We ran HISS on Sc substituting for Nb in Zr2Nb3Fe (R-3m) (16.7% Sc) and found that its average DOS within approximately ±0.4 eV of the Fermi level is 0.653 states/eV per atom.
We ran DFT-r2SCAN on a neutral Rh vacancy in La2RhGe (Amm2) (24-atom cell) and found that its average outward relaxation of the first-neighbor shell around the defect is 0.105 Å and its maximum change in position of a host atom is 0.251 Å.